First-principles data

According to r2SCAN+rVV10, In2Se5 (space group C2/m) has a magnetization M of 0.0 Bohr magnetons per atom.

At the r2SCAN meta-GGA level, MgMo3Te4 (space group P-1) shows a K0 of 47 GPa.

At the r2SCAN meta-GGA level, the (101) surface of YMnB2 (space group Pnma) shows a surface formation energy of 1.5 J m⁻².

According to r2SCAN meta-GGA, CaEu2Zn (space group P4/mmm) has a magnetization M of 0.0 Bohr magnetons per atom.

At the r2SCAN meta-GGA level, RhSiAsP (space group P21) shows a K0 of 142 GPa.

According to HSE06 with spin-orbit coupling where it matters, averaged at 300 K, over all directions, SrCa2Pb4S7 (space group C2/m) (carriers: holes) has a direction-averaged hole mass from HSE06 of 0.45 m0.

At the r2SCAN+rVV10 level, CoNi2Bi2S2 (space group C2/m) shows an elastic shear modulus of 27 GPa and a modulus of elasticity of 72 GPa.

According to r2SCAN meta-GGA, a (0001)-oriented Ta3Au2N2 surface (space group P63/mmc) has a work function φ of 4.5 eV.